DFT results

m-phase (P21/c) Hf₀.₅Zr₀.₅O₂(001) capacitor with Rh(110) top and bottom electrodes shorted together, 8 cation planes thick, ordered alloy, clamped to the polar phase's lattice, twofold axis a along the polar phase's long axis, fcc Rh strained to fit the film, abrupt single-domain model by RPBE on r²SCAN+rVV10 geometries (remark: not checked against measurements) -> ΔE vs. the same capacitor with a polar film -105 meV per formula unit, combined interface and field term in the energy relative to the polar-film capacitor -0.30 J m-2